Calculated properties

Calculations on CdSiAs2 (space group Amm2) with MS-B86bl (remark: doubtful: it includes the strain energy of another functional's geometry) yield a total energy with respect to the I4̄2d-ordered phase of 142.6 meV/atom. With r²SCAN+rVV10, we obtain for orthorhombic ZGP (ZnGeP₂) (space group Pmn2₁) (remark: doubtful: it includes the strain energy of another functional's geometry) a total energy with respect to the I4̄2d-ordered phase of 67.95 meV/atom. Calculations on triclinic ordered AlP₀.₅As₀.₅ (space group P1) with PBEsol+D3(BJ) (remark: doubtful: it includes the strain energy of another functional's geometry) yield a total energy with respect to the I4̄2d-ordered phase of 3.131 meV/atom. Calculations on orthorhombic HgSnAs₂ (space group Pmn2₁) with hybrid DFT (HSE06) (remark: doubtful: it includes the strain energy of another functional's geometry) yield a total energy with respect to the I4̄2d-ordered phase of 45.35 meV/atom. Calculations on orthorhombic copper aluminum telluride (CuAlTe₂) (space group Pmm2) with WC (remark: doubtful: it includes the strain energy of another functional's geometry) yield a total energy with respect to the I4̄2d-ordered phase of 6.177 meV/atom. Calculations on tetragonal lithium gallium sulfide (LiGaS₂) (space group P4̄m2) with RPA@r²SCAN (remark: doubtful: it includes the strain energy of another functional's geometry) yield a total energy with respect to the I4̄2d-ordered phase of 17.52 meV/atom. Calculations on orthorhombic CdSnSb₂ (space group Pmn2₁) with PET-OMat-S (machine-learned potential) yield a total energy with respect to the I4̄2d-ordered phase of 28.69 meV/atom. Calculations on CuAsN2 (space group C2) with WC (remark: doubtful: it includes the strain energy of another functional's geometry) yield a total energy with respect to the I4̄2d-ordered phase of 102.1 meV/atom. With MACE-MPA-0 (machine-learned potential), we obtain for orthorhombic NiGaSe₂ (space group Pmn2₁) a total energy with respect to the I4̄2d-ordered phase of 38.67 meV/atom. Calculations on tetragonal silver aluminium sulfide (AgAlS₂) (space group P4̄m2) with hybrid DFT (HSE06) (remark: doubtful: it includes the strain energy of another functional's geometry) yield a total energy with respect to the I4̄2d-ordered phase of 37.91 meV/atom. With DFT (PBEsol), we obtain for AgInTe2 (space group P-4m2) a total energy with respect to the I4̄2d-ordered phase of 7.868 meV/atom. With r²SCAN-L, we obtain for Hf2RuPdP2 (space group Cm) (remark: doubtful: it includes the strain energy of another functional's geometry) a total energy with respect to the I4̄2d-ordered phase of 9.234 meV/atom. With PET-MAD-S 1.6 (machine-learned potential), we obtain for orthorhombic ordered Mg₀.₅Zn₀.₅Se (space group Pmm2) a total energy with respect to the I4̄2d-ordered phase of 4.017 meV/atom. With DFT (r2SCAN), we obtain for InAlBi2 (space group Pmn21) (remark: doubtful: it includes the strain energy of another functional's geometry) a total energy with respect to the I4̄2d-ordered phase of 4.452 meV/atom. With DFT (LDA), we obtain for rhombohedral copper aluminium diselenide (CuAlSe₂) (space group R3m) (remark: doubtful: it includes the strain energy of another functional's geometry) a total energy with respect to the I4̄2d-ordered phase of 83.56 meV/atom. With SevenNet-0 (machine-learned potential), we obtain for CuGaO2 (space group C2) (I-4 order) (remark: doubtful: a label or description may not fit the structure that was computed) a total energy with respect to the I4̄2d-ordered phase of -7.276 meV/atom.